{"compound": "Bi_Se point defect in unsupported puckered 2D SnSe", "method": "DFT-HSE06", "remark": "such sites, shapes and spins missed their lab check", "net spin moment (charge 0) [μB]": 1, "distance from the Bi atom to its nearest neighbour, Sn (charge 0) [Å]": 3.04, "Bader charge of the Bi atom (charge 0) [e]": -0.38, "net spin moment (charge -1) [μB]": 0.0, "distance from the Bi atom to its nearest neighbour, Sn (charge -1) [Å]": 3.03, "Bader charge of the Bi atom (charge -1) [e]": -0.56}
{"compound": "non-crystalline SiO₂ carrying 4.1 Si-CH₃ terminations per nm² of surface", "system": "O atom (in CO2; bonded to C) of reacted CO2 (turned into C2H3O2 (with CH3 from the slab, on Si)), coverage 0.69 × 10¹⁴ cm⁻²", "method": "HSE06 ΔSCF on r2SCAN+rVV10 geometries", "remark": "its lab check passed, but had no case like this; one small patch, and a learned potential made the glass; other products may be lower", "core-level O 1s binding energy (from the vacuum level of the adsorbate-free surface, calibrated to one measured line) [eV]": 536.95, "core-level O 1s binding-energy shift (relative to the substrate's own line) [eV]": -0.33}
{"compound": "wurtzite Al0.67Sc0.33N with Gd on 8.33% of the cation sites", "system": "stress-free, one quasi-random Al28Sc16Gd4N48 cell", "method": "DFT-HSE06", "remark": "the same calculation in r2SCAN+rVV10 missed its lab check", "optical permittivity perpendicular to c": 4.99, "optical permittivity along c": 5.16}
{"compound": "gaseous AlH2Br", "system": "name: bromodihydridoaluminium", "method": "r2SCAN-D4//ωB97X-D3(BJ)", "remark": "this method's mean absolute error is over its lab check's limit", "vertical ionization energy [eV]": 10.32}
{"compound": "tellurium-doped 3C-SiC (F-43m) with [Te_Si] = 7.6×10²⁰ cm⁻³ (1.56% of that sublattice)", "system": "periodic dopants in the neutral charge state, lattice vectors of the r2SCAN-relaxed undoped host, spin-orbit effects omitted", "method": "TASK on r2SCAN geometries", "remark": "not checked against measurements", "Fermi level above the conduction band edge [eV]": 0.653}
{"compound": "step in which adsorbed Al(C₂H₅)₃ and adsorbed CuCl react to give adsorbed Al(C₂H₅)₃Cl and adsorbed Cu on Al-terminated θ-CuAl₂(001)", "method": "optB88-vdW//rev-vdW-DF2", "remark": "this method puts whole depositions too far uphill; the surface itself rearranges", "reaction energy (each species adsorbed separately) [eV]": -0.02}
{"compound": "H at a subsurface interstitial site of Si-terminated IrSi(011)", "system": "axes b < a < c, the most weakly bound atom of an adsorbed layer of 10.2 H atoms/nm² (8 per cell), with the others left on the surface, most stable site up to 2.15 Å deep", "method": "rev-vdW-DF2", "largest displacement of a host atom (in the cell, from all its H atoms together) [Å]": 0.30, "strain energy of the host lattice (in the cell, from all its H atoms together) [eV]": 0.95}
{"compound": "a-InGaZnO₄ (low density, 4.75 g/cc)", "system": "O atom (bonded to 1 In and 2 Zn; 1.58 Å from the defect) at interstitial H (charge -1; as a hydroxyl; nearest metals Ga at 2.4 Å, Zn at 2.5 Å, In at 2.5 Å, Zn at 3.0 Å and In at 3.0 Å)", "method": "LAK on r2SCAN geometries", "remark": "such values missed their lab check; a learned potential made the glass; it may ionize in a larger cell; metals trap two of the electrons, and in HSE06 such forms are almost never as stable as charge +1", "quadrupole coupling C_Q of ¹⁷O [MHz]": 3.33}
{"compound": "the gas-phase reaction SnH2(OH2) → SnH2 + H2O", "method": "ωB97M-V//PBE0-D3(BJ)", "remark": "not checked against measurements", "bond dissociation enthalpy at 298 K [kJ/mol]": 49.8, "Gibbs energy of reaction at 298 K and 1 bar [kJ/mol]": 16, "Gibbs energy of reaction at 500 K and 1 bar [kJ/mol]": -8, "Gibbs energy of reaction at 700 K and 1 bar [kJ/mol]": -31}
{"compound": "Y-substituted polar orthorhombic ZrO₂ with Y on 6.25% of cation sites and 1.56% of the O sites vacant to compensate it", "system": "(001) epitaxial film, +3% biaxial strain, alloy modeled by one Zr₃₀Y₂O₆₃ SQS", "method": "DFT-PBEsol", "remark": "not checked against measurements", "lattice constant a [Å]": 5.423, "lattice constant b [Å]": 5.218, "lattice constant c [Å]": 5.012}
{"compound": "gas-phase dissociative ionization e⁻ + SiMe2(SMe) → SiMe(SMe)⁺ + CH3 + 2 e⁻", "method": "ωB97M-V//ωB97X-D3(BJ)", "remark": "not checked against measurements", "thermochemical threshold energy at 0 K [eV]": 10.03}
{"compound": "conversion of H₂O and Hf(OH)₃(NH₂) to NH₃ and Hf(OH)₄ in an aqueous medium", "system": "1 M undissociated species in pure water, implicit solvent only", "method": "r2SCAN-D4/SMD//B3LYP-D4", "remark": "checked against only a few measurements", "Gibbs energy of reaction at 25 °C [kJ/mol]": -75.8}
{"compound": "dissociation of gaseous CoCl₂(OH) into CoCl₂ and OH", "method": "ωB97M-V//ωB97X-D3(BJ)", "remark": "not checked against measurements", "bond dissociation energy at 0 K [eV]": 1.72}
{"compound": "tetragonal lead titanate", "space_group": "#99", "system": "P replacing Pb (PPb), atoms exchanged with reservoirs of the pure elements", "method": "DFT-HSE06", "remark": "not checked against measurements", "formation energy with Fermi level in mid gap [eV]": 0.23, "most stable charge with Fermi level in mid gap [e]": 1, "formation energy with Fermi level at valence band top (charge +3) [eV]": -4.20, "formation energy with Fermi level at valence band top (charge +1) [eV]": -1.34, "formation energy with Fermi level at valence band top (charge 0) [eV]": 1.41}
{"compound": "amorphous Al2O3 with 7.2 OH per nm²", "system": "reaction [C5H7O2]* + Mo(C6H6)2 → [C5H7O2]Mo(C6H6)* + C6H6 at a full inhibitor layer of acetylacetone (enol) (bound by Hacac + OH* → C5H7O2* + H2O; 3.6 per nm²), less one molecule per cell,, 1.11 nm² cell", "method": "HSE06-D3(BJ)//r2SCAN+rVV10", "remark": "not checked against measurements; a lower path may exist; an unconfirmed saddle; one patch of a glass that a learned potential made; the slab has a lower form", "activation barrier (from the adsorbed state) [eV]": 2.61}
{"compound": "gallium arsenide", "system": "As vacancy (VAs), charge 0, spin 1/2, about Cs symmetry, nucleus: As with 4 Ga at 2.44 to 2.48 Å, 2.48 Å from the atom with the most spin, mean of 2 alike", "method": "DD-PBE0 on HSE06 geometries", "remark": "this charge is never the stable one", "net spin on the atom (in its Voronoi cell) [electrons]": 0.059}